Calculated properties

Task: estimate the r2SCAN meta-GGA result for AlAs (#216) (under [221] uniaxial tensile stress).
Answer: d(Al–As) of the most stretched bond at tensile strain ε = 0% 2.457 angstrom, d(Al–As) of the most stretched bond at tensile strain ε = 1% 2.469 angstrom, d(Al–As) of the most stretched bond at tensile strain ε = 2.5% 2.488 angstrom, d(Al–As) of the most stretched bond at tensile strain ε = 5% 2.522 angstrom, d(Al–As) of the most stretched bond at tensile strain ε = 7.5% 2.560 angstrom and d(Al–As) of the most stretched bond at tensile strain ε = 10% 2.602 angstrom